Simulation summary

crystal; symmetry; system; method; remark; result
intermediate in the aqueous cleavage of the Si-O bond of Si(C2H5)(CH3)2-OSiH3 (a cluster model of a silylated oxide or low-k film) by F⁻; -; "3 further explicit waters, etchant at 1 mol/L, associative path; at this point: adduct"; B3LYP-D4/C-PCM; -; "Si-O distance (bond to the leaving group) 1.862 Å; Si-F distance (new bond) 1.934 Å; angle between the new bond and the bond to the leaving group 174 degrees"
initially bare 4H-SiC(11-20), after adsorbing 7.5 HF per nm²; -; 1.07 nm² cell; r²SCAN+rVV10; -; "mean Bader charge before the modification (surface Si bonded to 1 F of the added atoms) 2.75 e; mean Bader charge after the modification (surface Si bonded to 1 F of the added atoms) 3.05 e; mean length of the intact back bonds to C before the modification (surface Si bonded to 1 F of the added atoms) 1.792 Å; mean length of the intact back bonds to C after the modification (surface Si bonded to 1 F of the added atoms) 1.855 Å"
aqueous [Rh(C5H7O2)(H2O)4]²⁺; -; "octahedral, singlet, ligand bound by 2 carbonyl O; ligand, in any protonation state: acetylacetonate"; ωB97M-V/SMD//B3LYP-D4 with no outer waters; -; "intrinsic atomic orbital charge on Rh 1.39 e; intrinsic atomic orbital charge on the acetylacetonate ligand -0.27 e; mean intrinsic atomic orbital charge per water ligand 0.22 e; intrinsic atomic orbital charge on the most positive H 0.452 e"
single Bi atom on freestanding monolayer 1H-MoTe2 with an O_Te substitutional defect in the upper face; -; adsorbed from below; r²SCAN+rVV10; -; "Bader charge of Bi 0.08 e; Hirshfeld moment of Bi 2.38 μB; net spin moment 3 μB; shortest Bi-Te distance 3.58 Å"
O vacancy near the SiO2/Si(001) interface (model 3); -; 5.7 Å into the amorphous SiO2 from interface 1, total charge 0, reaction: Si-Si + NH3 → Si-NH2 + H-Si; r²SCAN + harmonic transition-state theory; "one path at one site in one model; an end point may not be fully relaxed; may include a change elsewhere in the stack; more than one step, with one saddle converged; only H's modes are counted, with one too many at the saddle; no tunnelling; not checked against measurements"; "kinetic isotope effect on the reverse rate, hydrogen over deuterium (at 125 °C) 0.6; kinetic isotope effect on the reverse rate, hydrogen over deuterium (at 400 °C) 0.7"
clean Ta-terminated θ-TaN(0001); -; ordered monolayer of the carboxylic acid C7H6O2 (R-COOH → RCOO* + ½ H2, R = phenyl), 2-molecule cell, 4.48 molecules/nm²; rev-vdW-DF2; "this kind of calculation missed its lab check; a carboxylate has bent over, and binds through its carbon too; a packing with broken molecules is lower, so the layer may not last"; monolayer thickness (from the uncoated surface's top atom to the molecules', not counting H) 6.0 Å
ferroelectric orthorhombic (Pca2_1) ZrO2(001) sandwiched between short-circuited Si-terminated CoSi2(001) electrodes; -; 8 cation layers thick, fluorite-type CoSi2 strained to match the film, abrupt interfaces, single domain, polarization relative to cubic fluorite; TASK on r²SCAN+rVV10 geometries; "the same calculation in r2SCAN+rVV10 missed its lab check; includes any change in the interface's bonding"; change in the electron barrier on polarization switching (pointing away from the electrode minus toward it) -0.10 eV
freestanding (011)-oriented antipolar Pbca Hf0.5Zr0.5O2 thin film with a thickness of 3 cation layers; -; indices defined for lattice constants 10.0, 5.2, 5.1 Å, hafnium and zirconium occupying alternate planes, nothing adsorbed; r²SCAN+rVV10; "not checked against measurements; the film left that phase as it relaxed, and what it became depends on the search"; "mean bond length of O bound to 2 cations (at the surface) 1.97 Å; mean Bader charge of O bound to 2 cations (at the surface) -1.24 e; mean bond length of O bound to 3 cations (at the surface) 2.14 Å; mean Bader charge of O bound to 3 cations (at the surface) -1.32 e"
AlH(CH3O)–H bond-breaking step AlH2(CH3O)* → AlH(CH3O)* + H* on Al-terminated D023-ZrAl3(110); -; -; rev-vdW-DF2; this method missed its lab check; "activation barrier from the adsorbed reactant 0.26 eV; energy of the transition state relative to the gas-phase reactant -2.25 eV"
cubic purple plague; Fm-3m, #225; vanadium diffusing by the vacancy mechanism, replacing aluminum, with an aluminum-site vacancy as its partner; PBEsol on r²SCAN geometries; not checked against measurements; solute-vacancy binding energy (positive if they attract) 0.34 eV
α-cristobalite SiO2(101) with 4.9 single silanols per nm²; -; loss peak (mostly the antisymmetric Si-O stretch of O bonded to two Si) in the infrared difference spectrum (after less before, reacting groups only, field normal to the surface, 20 cm-1 line width) of the step O-SiMe3* + ZrCp(NMe2)3 → O-Zr(C5H5)(NMe2)2* + SiMe3(NMe2) (earlier: SiMe3(NMe2) binds at O-H and loses NMe2 as HNMe2), 1.6 nm² cell; r²SCAN+rVV10; "such values missed their lab check in r2SCAN+rVV10; the product may have lower forms"; harmonic wavenumber 1084 cm-1
the gas-phase protolysis Ru(dmpd)2 + HI → Ru(dmpd)I + Hdmpd; -; Hdmpd: 2,4-dimethyl-1,3-pentadiene, dmpd: 2,4-dimethylpentadienyl; ωB97X-D3(BJ); -; "Ru-C distance (reacting bond in the first reactant) 2.15 Å; Ru-C Mayer bond order (reacting bond in the first reactant) 2.79; Hirshfeld charge on the Ru in the first reactant 0.38 e; H-I distance (reacting bond in the second reactant) 1.61 Å; H-I Mayer bond order (reacting bond in the second reactant) 0.99"
conversion of one adsorbed N2H4 to 2 adsorbed NH2 species on the molybdenum (110) surface precovered by CH2CHCHCH2 at an areal density of 1.8 per nm²; -; 1.12 nm² of surface per periodic cell; rev-vdW-DF2; the layer has a lower arrangement that the search missed; "N-N distance in the transition state (breaking bond) 1.75 Å; magnitude of the transition state's imaginary frequency (rigid slab) 564 cm-1; net Bader charge on the adsorbate in the transition state -0.19 e; zero-point correction to the forward barrier -0.08 eV"
AlN(10-10), with one NH2 on each top Al and one H on each top N; -; "C atom (in C3H10AlN2O; bonded to H, O and 2 C) of the adsorbed product of the step N-AlMe(OiPr)* + N2H4 → N-Al(OiPr)(NHNH2)* + CH4 (earlier: AlMe2(OiPr) monomer binds at N-H and loses Me as CH4), coverage 1.08 per nm²"; r²SCAN+rVV10; the product may have lower forms; "bond length C-H 1.11 Å; bond length C-O 1.41 Å; bond length C-C 1.53 Å; height above the adsorbate-free surface's top heavy atom 2.2 Å"
homogeneous gas-phase protolytic reaction between SiH3N(CH3)2 and CH3SH producing SiH3SCH3 and HN(CH3)2; -; -; PW6B95-D3(BJ)//ωB97X-D3(BJ); -; reaction enthalpy at 298 K -6.2 kJ/mol
Si–O bond scission in SiF3-OSiH3, a molecular model of SiO2, via acidic hydrolysis with H3O⁺ in water; -; explicit solvation by 6 further H2O, 1 mol dm⁻³ etchant, by an associative mechanism; LC-ωPBE-D3(BJ)/SMD//B3LYP-D4; "this method missed its lab check; probably too high, as the hydronium must stay beside the bond"; "Gibbs energy of the reactant complex relative to the separated reactants (25 °C) 31.2 kJ/mol; Gibbs energy of the first transition state relative to the separated reactants (Si-O forms, 25 °C) 38.0 kJ/mol; Gibbs energy of the first intermediate relative to the separated reactants (adduct, 25 °C) 24.2 kJ/mol; Gibbs energy of the second intermediate relative to the separated reactants (adduct, 25 °C) 21.3 kJ/mol; Gibbs energy of the third transition state relative to the separated reactants (H transfer, 25 °C) 37.1 kJ/mol; Gibbs energy of the third intermediate relative to the separated reactants (adduct, 25 °C) 38.2 kJ/mol"
trigonal diniobium nitride; P-31m, #162; point defect Be_{N}, lowest-energy inequivalent site; RPBE on r²SCAN geometries; not checked against measurements; solution energy (against bulk Be and N2) 3.33 eV
bixbyite indium oxide; -; point defect Au_{In}, charge +1, spin 1/2, on the In site with 6 O at a mean 2.18 Å, about Ci symmetry, nucleus: O with 1 Au at 2.03 Å and 3 In at 2.22 to 2.27 Å, 2.03 Å from the atom with the most spin, mean of 4 alike; HSE06; this charge is never the stable one; "principal ¹⁷O hyperfine value (smallest in size) -2.81 MHz; principal ¹⁷O hyperfine value (middle in size) -2.98 MHz; principal ¹⁷O hyperfine value (largest in size) -17.3 MHz; core-polarization part of the isotropic ¹⁷O hyperfine coupling 3.50 MHz"
sapphire (alumina); -; Ca_{Al}-Hf_{Al}, charge +1, spin 1/2, about C1 symmetry, nucleus: Al with 6 O at 1.79 to 2.18 Å, 2.18 Å from the atom with the most spin; r²SCAN on HSE06 geometries; the isotropic part lacks core polarization; "isotropic ²⁷Al hyperfine coupling a -17.9 MHz; axial ²⁷Al hyperfine coupling b (A∥ = a + 2b) 0.34 MHz"
monoclinic gallium oxide; -; C_{O}-Ti_{Ga}, charge -1, on the O site with 4 Ga at 1.87 to 2.07 Å and the Ga site with 6 O at 1.94 to 2.07 Å, atom: Ga with 5 O at 1.94 to 2.35 Å and 1 C at 1.95 Å, 2.0 Å from the defect; PBEsol ΔSCF on r²SCAN geometries; such values missed their lab check, which had only other elements; "core-level Ga 2p binding-energy shift (relative to the same site in the perfect crystal) -0.91 eV; core-level Ga 2p binding-energy shift (relative to the mean over Ga's sites in the perfect crystal) -0.97 eV"
first-order saddle point on the gas-phase ligand-exchange pathway from Al(CH3)2Cl + SiH2I2 to Al(CH3)ClI + SiH2ICH3; -; on the singlet potential energy surface; ωB97X-D3(BJ); -; "Si-C distance (forming bond) 2.31 Å; Si-C Mayer bond order (forming bond) 0.50"
SiH3SiH2SiH2_ad on the Si-terminated (112) facet of tetragonal WSi2 in the presence of 9.6 preadsorbed silicon atoms per nm²; -; 1.24 nm² of surface per periodic cell; optB88-vdW//rev-vdW-DF2; "the same calculation in rev-vdW-DF2 missed its lab check on clean surfaces; the surface itself rearranges"; "formation energy (against SiH4(g) and H2(g)) -1.07 eV; change in adsorption energy from the clean surface (positive if weaker) 0.03 eV"
gas-phase ion-pair formation e⁻ + Sc(iPr)Cl2 → Sc(iPr)Cl⁺ + Cl⁻ + e⁻; -; -; B2GP-PLYP-D3(BJ)//ωB97X-D3(BJ); not checked against measurements; thermochemical threshold energy at 0 K 7.69 eV
amorphous oxide of In and Ga in the atomic ratio 2:1; -; O atom (bonded to 2 In and 1 Ga at 1.86 to 2.09 Å), sample 7, generated by quenching, no defect introduced; LAK on r²SCAN geometries; "such values missed their lab check; a learned potential made the glass"; quadrupole coupling C_Q of ¹⁷O 4.86 MHz
hydroxylated monoclinic-phase HfO2 (-111), OH site density 2.3 per nm² terminal plus 2.3 per nm² bridging; -; "reaction O-W(NtBu)2(NMe2)* + H2O → O-W(NtBu)2(OH)* + HNMe2 (co-reactant's ligand exchange; following O-H* + W(NtBu)2(NMe2)2 → O-W(NtBu)2(NMe2)* + HNMe2; the grafted W is bonded to two O of the surface), cell cross-section 1.31 nm² parallel to the surface"; RPBE//r²SCAN+rVV10; not checked against measurements; "adsorption energy before reaction (negative if bound) -0.55 eV; reaction energy (from the separated reactants to the separated products) -1.17 eV; reaction energy (from the separated reactants to the separated products, at the best site found) -1.29 eV; reaction energy (from the separated reactants to the adsorbed products, before desorption) -0.46 eV; desorption energy of the gaseous product -0.71 eV"
amorphous oxide of In and Ga in the atomic ratio 1:5; -; O atom (bonded to 1 In and 2 Ga at 1.82 to 2.16 Å), sample 7, generated by quenching, no defect introduced; LAK on r²SCAN geometries; "such values missed their lab check; a learned potential made the glass"; quadrupole coupling C_Q of ¹⁷O 5.36 MHz
ZB gallium arsenide; -; Mg_{Ga}-O_{As}, most stable geometry for each charge state; DD-r²SCAN; -; "transition level above valence band (-1/-2) 1.26 eV; pressure coefficient of the transition level's height above the valence band (-1/-2) -10 meV/GPa; pressure coefficient of the transition level's depth below the conduction band (-1/-2) 123 meV/GPa"
gas-phase ligand exchange Rh(Me-amd)(CO)2 + Zn(C2H5)2 → Rh(C2H5)(CO)2 + Zn(Me-amd)(C2H5); -; Me-amd: N,N'-dimethylacetamidinate; PBE0-D3(BJ)//ωB97X-D3(BJ); not checked against measurements; reaction enthalpy at 298 K 19.1 kJ/mol
bare Ta(110) surface; -; ordered monolayer of the phosphonic acid C11H26NO3P (R-PO(OH)2 → RPO3H* + ½ H2, R = 11-aminoundecyl), 1-molecule cell, 4.35 molecules/nm²; r²SCAN+rVV10 on rev-vdW-DF2 geometries; "this kind of calculation missed its lab check; such changes were mostly too negative"; change in work function on coating -2.23 eV
bare bixbyite-type Y2O3(111); -; reaction Y* + TiF4(g) → [1 Ti in Y's place, with 1 F adsorbed]* + YF3(g) at a top Y atom (originally bonded to 5 O), simulation cell with a 1.94 nm² cross-section parallel to the surface; rev-vdW-DF2//r²SCAN+rVV10; not checked against measurements; reaction energy of the conversion -0.44 eV
polar orthorhombic (Pca21) ZrO2; -; (011) film at 0% biaxial strain, uniform polarization reversal with the polar and spacer layers swapping roles; r²SCAN+rVV10; -; "mean travel of the anions relative to the cations 0.576 Å; effective charge of an anion over its travel -1.97 e"
a-In-Ga-Zn-O (In:Ga:Zn = 1:2:1) containing an O_i defect; -; at a site where it rests at charge 0 as a peroxide ion, with O bonded to In at 2.11 Å, In at 2.21 Å, and O bonded to Zn at 2.03 Å, Zn at 2.21 Å, In at 2.25 Å; DD-PBE0; "a learned potential made the glass; not checked against measurements, and a related check on crystals missed; one site in one model"; "transition level below conduction band (0/-2) 1.21 eV; transition level above valence band (0/-2) 2.63 eV"